hybrid DFT (HSE06) predicts that Ba3SrAsSe2I in Pm has an average distance between Ba and its 6 nearest neighbours of 3.369 angstrom and an average distance between Sr and its 6 nearest neighbours of 3.289 angstrom.